Computed values

Calculations on rhombohedral Cs$_2$K$_2$CdP$_2$ (R$\bar{3}$m) (element: K) with r2SCAN+rVV10 yield a lowest phonon frequency among zone-center optical and cell-doubling modes (dispersion-corrected r2SCAN) of 18 cm⁻¹.

Calculations on orthorhombic CsRbPdP$_2$ (Cmcm) (element: Rb) with r2SCAN+rVV10 yield a lowest phonon frequency among zone-center optical and cell-doubling modes (dispersion-corrected r2SCAN) of 24 cm⁻¹.